Simulation summary

compound & space group & case & theory & remark & result \\
\hline
Cd1 Ge1 O4 Zn1 & Cm & N_O center (site 4 of 8), 12.5% N doping & hybrid DFT (HSE06) & - & theoretical max. energy gap near EF 1.388 eV; theoretical energy gap between occupied and unoccupied states 1.388 eV; cell spin magnetic moment 1 μ_B; maximum site-projected spin moment 0.628 μ_B \\
(100) Se2 Te3 Zn5 surface & Imm2 & t_film = 6.3 Å & hybrid DFT (HSE06) & - & surface energy 0.31 J/m^2 \\
(010) Mn6 Pd1 Rh5 surface & Cmmm & t_film = 12.7 Å & DFT (r2SCAN) & - & surface energy 2.02 J/m^2 \\
(010) As4 Cu1 Pd1 Sr2 surface & Amm2 & t_film = 11.0 Å & hybrid DFT (HSE06) & - & work function Φ 3.77 eV \\
Cu3 Ni1 Ti12 & I4/mmm & - & r2SCAN+rVV10 & - & density of states within about 0.4 eV of the Fermi energy 1.010 states/eV per atom; mixing enthalpy with respect to P4/mmm Ti₃Cu and P4/mmm Ti₃Ni 5.522 meV/atom \\
CoNiAs & Pnma & (010) surface, 3.5 Å film & PBEsol+DMFT & - & maximum long-time d-shell magnetic moment in the paramagnetic phase 0.987 μ_B; maximum equal-time d-shell moment 1.627 μ_B; quasiparticle mass enhancement factor m*/mb 2.739 \\
(001) Ag6 Au5 Zn1 surface & Immm & t_film = 18.1 Å & DFT (PBEsol) & - & work function Φ 4.73 eV \\
Bi1 In1 S1 & C2/m & - & MS-PBEl & - & conduction-band effective mass 0.14 m_0 \\
(112̄0) Ca1 Nb1 O3 surface & R3c & t_film = 5.6 Å & hybrid DFT (HSE06) & - & density of states within about 0.2 eV of the Fermi energy 0.341 states/eV per atom \\
Al1 H6 Li1 Rb2 & P3̄m1 & V_Li× center, 60-atom supercell, elemental reference states & r2SCAN+D3(BJ)-ATM & doubtful: it includes the strain energy of another functional's geometry & formation energy E_f 3.21 eV \\
In2AsSb & I-42d & (110) surface, 13.4 Å film & MS-B86bl & doubtful: it includes the strain energy of another functional's geometry & surface energy 0.39 J/m^2 \\
Au13Cu2 & P-1 & - & DFT (PBEsol) & - & bulk elastic modulus 173 GPa \\